Compound; Symmetry; System; Method; Remark; Result
BiGaTeO6; P312; -; RPA@r2SCAN; -; formation energy -1.52 eV per atom
VSe; Cmcm; +3% uniaxial strain along [010], other dimensions held; MACE-MPA-0 (machine-learned potential); doubtful: it relaxed to a cell whose proportions differ from the given one's by over 8%; "total energy per atom referenced to zero strain 4.176 meV per atom; stress along the uniaxial loading direction (positive for tension) 2.481 GPa"
Mg3Al2SiO8; Cm; -; PET-MAD-S 1.6+D3(BJ) (machine-learned potential); -; atomic volume 9.8 A^3/atom
TiMoTaC3; P3m1; P = 8 GPa; hybrid DFT (HSE06); -; computed E_gap 0.00 eV